compound & system & theory & result \\
\hline
gas-phase abstraction Ni(tmeda)Cl2 + CH3 → Ni(CH3N(CH3)CH2CHN(CH3)CH3)Cl2 + CH4 & tmeda: tetramethylethylenediamine & ωB97X-D3(BJ) & distance between the newly bonded C and H atoms in the second product 1.10 angstrom; Mayer bond order (MBO) of the newly formed C–H bond in the second product 1.00; C Hirshfeld charge (product 2) -0.17 e \\
transition state of the gas-phase abstraction Ru(EtCp)(dmpd) + H → Ru(CH3C(CH2)CHC(CH2)CH2)(EtCp) + H2 & doublet path; dmpd: 2,4-dimethylpentadienyl & ωB97X-D3(BJ) & C-H distance (breaking bond) 1.33 angstrom; Mayer bond order for the C-H bond being cleaved 0.51; forming H-H bond distance 0.97 angstrom; forming-bond H-H bond order (Mayer) 0.47 \\
gaseous CHFCl⁺ & singlet, cation of: chlorofluoromethyl radical & ωB97X-D3(BJ) & C–H separation 1.095 angstrom; C–F separation 1.252 angstrom; C–Cl separation 1.603 angstrom; Cl–C–F angle 121 degrees; Cl–C–H angle 123 degrees; F–C–H angle 117 degrees \\
gas-phase abstraction Ti(N(CH3)2)4 + OH → Ti(CH3NCH2)(N(CH3)2)3 + H2O & - & ωB97X-D3(BJ) & length of the first reactant's carbon–hydrogen bond undergoing reaction 1.11 angstrom; Mayer's bond order for the reacting carbon-hydrogen bond in the first-listed reactant 0.94; Hirshfeld charge of Ti in the first reactant 0.51 e; Hirshfeld (stockholder) charge on the carbon atom at the site of reaction in the first reactant -0.06 e \\
reactant complex of the gas-phase abstraction Ru(Me-amd)2(CO)2 + H → Ru(CH3NC(CH2)NCH3)(Me-amd)(CO)2 + H2 & doublet; Me-amd: N,N'-dimethylacetamidinate & ωB97X-D3(BJ) & distance between the C and H atoms whose bond is broken in the reaction 1.10 angstrom; C-H Mayer bond order (bond broken by the reaction) 0.95; hydrogen–hydrogen distance for the bond formed by the reaction 3.20 angstrom; bond order (Mayer) of the H-H bond created by the reaction 0.00 \\
reactant complex of the gas-phase abstraction Ru(chd)(CO)3 + Cl → Ru(cyclo[CH2CHCHCHCHCH])(CO)3 + HCl & doublet; chd: 1,3-cyclohexadiene & ωB97X-D3(BJ) & distance between the C and H atoms whose bond is broken in the reaction 1.10 angstrom; C-H Mayer bond order (bond broken by the reaction) 0.92; Cl–H separation for the bond created by the reaction 2.78 angstrom; Mayer bond order of the new Cl–H bond made by the reaction 0.00 \\
reactant complex of the gas-phase abstraction Ru(cymene)(tmm) + CH3 → Ru(cyclo[C(C(CH3)2)CHCHC(CH3)CHCH])(tmm) + CH4 & doublet; cymene: p-cymene, tmm: trimethylenemethane & ωB97X-D3(BJ) & distance between the C and H atoms whose bond is broken in the reaction 1.10 angstrom; C-H Mayer bond order (bond broken by the reaction) 0.92; C–H separation for the bond created by the reaction 2.94 angstrom; Mayer bond order of the new C–H bond made by the reaction 0.00 \\
gas-phase abstraction Ir(MeCp)(cod) + OH → Ir(cyclo[C(CH2)CHCHCHCH])(cod) + H2O & cod: 1,5-cyclooctadiene & ωB97X-D3(BJ) & length of the first reactant's carbon–hydrogen bond undergoing reaction 1.10 angstrom; Mayer's bond order for the reacting carbon-hydrogen bond in the first-listed reactant 0.96; Hirshfeld charge of Ir in the first reactant 0.19 e; Hirshfeld (stockholder) charge on the carbon atom at the site of reaction in the first reactant -0.11 e \\
gas-phase abstraction from Ni(dmap)2 by atomic H to form Ni(CH3N(CH3)CHCH(CH3)O)(dmap) and H2 & dmap: 1-dimethylamino-2-propoxide & ωB97X-D3(BJ) & length of the first reactant's carbon–hydrogen bond undergoing reaction 1.10 angstrom; Mayer's bond order for the reacting carbon-hydrogen bond in the first-listed reactant 0.90; Hirshfeld charge of Ni in the first reactant 0.17 e; Hirshfeld (stockholder) charge on the carbon atom at the site of reaction in the first reactant -0.03 e \\
transition state of the gas-phase reaction Si(CH3)3(N(CH3)2) + Si(O)(OSiH3)3 → Si(CH2)(CH3)2(N(CH3)2) + Si(OH)(OSiH3)3 & doublet path; second reactant: a molecular model of a non-bridging oxygen, which is an Si-O radical; surface modeled: silica & ωB97X-D3(BJ) & C-H distance (breaking bond) 1.17 angstrom; Mayer bond order for the C-H bond being cleaved 0.71; forming O–H bond length 1.44 angstrom; MBO of the forming O–H bond 0.22 \\
gas-phase conversion of Rh(acac) into RhH(acac)(CH3) by oxidative addition of CH4 & acac: acetylacetonate & ωB97X-D3(BJ) & C–H bond length (reacting bond, second reactant) 1.10 angstrom; MBO of the reacting C–H bond in reactant 2 1.00; Hirshfeld partial charge on the C atom of the second reactant -0.17 e \\
gas-phase Al(C2H5)3 + CH3 → Al(CH3CH)(C2H5)2 + CH4 abstraction transition state & doublet PES & ωB97X-D3(BJ) & C-H distance (breaking bond) 1.28 angstrom; Mayer bond order for the C-H bond being cleaved 0.56; forming C–H bond length 1.46 angstrom; MBO of the forming C–H bond 0.45 \\
the gas-phase abstraction AlH(CH3)2 + NH2 → AlH(CH2)(CH3) + NH3 & - & ωB97X-D3(BJ) & length of the first reactant's carbon–hydrogen bond undergoing reaction 1.11 angstrom; Mayer's bond order for the reacting carbon-hydrogen bond in the first-listed reactant 0.93; Hirshfeld charge of Al in the first reactant 0.55 e; Hirshfeld (stockholder) charge on the carbon atom at the site of reaction in the first reactant -0.32 e \\
Al(CH3)2Cl···OH pre-reaction complex for gas-phase abstraction leading to Al(CH2)(CH3)Cl + H2O & doublet state & ωB97X-D3(BJ) & distance between the C and H atoms whose bond is broken in the reaction 1.09 angstrom; C-H Mayer bond order (bond broken by the reaction) 0.95; O–H separation for the bond created by the reaction 3.11 angstrom; Mayer bond order of the new O–H bond made by the reaction 0.00 \\
transition state of the gas-phase abstraction Ti(N(CH3)2)4 + H → Ti(CH3NCH2)(N(CH3)2)3 + H2 & doublet PES & ωB97X-D3(BJ) & C-H distance (breaking bond) 1.25 angstrom; Mayer bond order for the C-H bond being cleaved 0.64; forming H-H bond distance 1.09 angstrom; forming-bond H-H bond order (Mayer) 0.31 \\
the transition state of the gas-phase abstraction Nb((CH3)3CN)(N(CH3)2)3 + H → Nb(CH3C(CH2)(CH3)N)(N(CH3)2)3 + H2 & doublet path & ωB97X-D3(BJ) & C-H distance (breaking bond) 1.40 angstrom; Mayer bond order for the C-H bond being cleaved 0.43; forming H-H bond distance 0.92 angstrom; forming-bond H-H bond order (Mayer) 0.56 \\
gas-phase abstraction Ir(EtCp)(chd) + CH3 → Ir(cyclo[CH2CHCHCHCHCH])(EtCp) + CH4 & chd: 1,3-cyclohexadiene & ωB97X-D3(BJ) & length of the first reactant's carbon–hydrogen bond undergoing reaction 1.11 angstrom; Mayer's bond order for the reacting carbon-hydrogen bond in the first-listed reactant 0.93; Hirshfeld charge of Ir in the first reactant 0.15 e; Hirshfeld (stockholder) charge on the carbon atom at the site of reaction in the first reactant -0.08 e \\
the transition state of the gas-phase abstraction Ru(EtCp)(dmpd) + OH → Ru(cyclo[C(CH2CH2)CHCHCHCH])(dmpd) + H2O & doublet path; dmpd: 2,4-dimethylpentadienyl & ωB97X-D3(BJ) & C-H distance (breaking bond) 1.23 angstrom; Mayer bond order for the C-H bond being cleaved 0.67; forming O–H bond length 1.29 angstrom; MBO of the forming O–H bond 0.41 \\
the transition state of the gas-phase abstraction MoO2(acac)2 + H → MoO2(CH3C(O)CHC(CH2)O)(acac) + H2 & doublet path; acac: acetylacetonate & ωB97X-D3(BJ) & C-H distance (breaking bond) 1.32 angstrom; Mayer bond order for the C-H bond being cleaved 0.51; forming H-H bond distance 0.96 angstrom; forming-bond H-H bond order (Mayer) 0.48 \\
product complex for Si(OCH3)3(CH2CH2CH3) + Si(O)(OSiH3)3 → Si(OCH2)(OCH3)2(CH2CH2CH3) + Si(OH)(OSiH3)3 in the gas phase & doublet; second reactant: a molecular model of a non-bridging oxygen, which is an Si-O radical; surface modeled: silica & ωB97X-D3(BJ) & distance between the C and H atoms whose bond is broken in the reaction 2.14 angstrom; C-H Mayer bond order (bond broken by the reaction) 0.12; O–H separation for the bond created by the reaction 0.97 angstrom; Mayer bond order of the new O–H bond made by the reaction 0.89 \\
gas-phase abstraction Al(N(CH3)2)3 + OH → Al(CH3NCH2)(N(CH3)2)2 + H2O & - & ωB97X-D3(BJ) & length of the first reactant's carbon–hydrogen bond undergoing reaction 1.11 angstrom; Mayer's bond order for the reacting carbon-hydrogen bond in the first-listed reactant 0.95; Hirshfeld charge of Al in the first reactant 0.58 e; Hirshfeld (stockholder) charge on the carbon atom at the site of reaction in the first reactant -0.07 e \\
gaseous CH2⁻ & doublet, anion of: methylene & ωB97X-D3(BJ) & distance from the carbon centre to a ligand hydrogen atom 1.123 angstrom; H-C-H bond angle 102 degrees \\
the transition state of the gas-phase abstraction Ru(cymene)(chd) + H → Ru(cyclo[C(CH(CH2)(CH3))CHCHC(CH3)CHCH])(chd) + H2 & doublet path; chd: 1,3-cyclohexadiene, cymene: p-cymene & ωB97X-D3(BJ) & C-H distance (breaking bond) 1.40 angstrom; Mayer bond order for the C-H bond being cleaved 0.43; forming H-H bond distance 0.93 angstrom; forming-bond H-H bond order (Mayer) 0.55 \\
the reactant complex of the gas-phase abstraction Pt(CH3)2(cod) + Cl → Pt(cyclo[CH2CH2CHCHCH2CHCHCH])(CH3)2 + HCl & doublet; cod: 1,5-cyclooctadiene & ωB97X-D3(BJ) & distance between the C and H atoms whose bond is broken in the reaction 1.10 angstrom; C-H Mayer bond order (bond broken by the reaction) 0.92; Cl–H separation for the bond created by the reaction 2.73 angstrom; Mayer bond order of the new Cl–H bond made by the reaction 0.00 \\